Compound; Space group; Case; Theory; Result; observed
pyrophanite (MnTiO3); R-3; -1.5% isotropic strain within the (0001) plane; PBE+U; maximum spin magnetic moment on a single atom 4.578 μ_B; unstrained MnTiO3 (I, R-3): ordered moment 4.55 μB (for Mn, neutron diffraction)
hexagonal MnFeP; P-62m; -; r²SCAN; total magnetic moment per atom 1.51 Bohr magnetons per atom; -
BiScO3; P3m1; -; SevenNet-l3i5+D3(BJ) (machine-learned potential); E_form -2.30 eV per atom; -
In2GaAlO6; Cm; +3% biaxial strain in the (001) plane; mBJ; calculated lowest direct bandgap 3.214 eV; -
WMoIrPt; Pmm2; uniaxial [001] strain of +2%; r²SCAN; "near-Fermi-level density of states (DOS, window half-width ≈ 0.2 eV) 0.483 states/eV per atom; average v_F 5.659 10⁵ m/s; uniaxial stress (tension positive) 8.966 GPa"; -
ordered Zr0.5Ti0.5Si; P2_1/m; -; PBE; "cell length a 5.182 Å; b 3.724 Å; c-axis length 6.812 Å; volumetric mass density 4.935 g cm⁻³; ⟨d_NN⟩ 2.550 Å; β (conventional cell) 91.17 °"; -
TiMo; Cmmm; -; PBE; "cell length a 3.176 Å; b 4.673 Å; c-axis length 4.301 Å; volumetric mass density 7.481 g cm⁻³; ⟨d_NN⟩ 2.674 Å"; -
CoAgGa; P3m1; no spin; rSCAN; "near-Fermi-level density of states (DOS, window half-width ≈ 0.4 eV) 0.850 states/eV per atom; ΔE vs. the FM-initialized calculation 323.2 meV per Co atom"; -